With transition-state theory on rev-vdW-DF2//r2SCAN+rVV10, we obtain for the reaction O-[C3H9Si]* + Ru(EtCp)2 → O-Ru(EtCp)* + [C3H9Si]EtCp (Ru(EtCp)2 = bis(ethylcyclopentadienyl)ruthenium) at a full inhibitor layer of (dimethylamino)trimethylsilane (bound by SiMe3(NMe2) + H* → SiC3H9* + C2H7N; 3.1 per nm²) on hydroxylated monoclinic HfO2(-111), with 2.3 terminal OH and 2.3 bridging OH per nm² (1.31 nm² cell, gas at 10 Pa) (remark: not checked against measurements; from a constrained structure, not a true saddle; with estimated vibrations) a log10 of the reaction probability per surface collision at 250 °C of -57.8.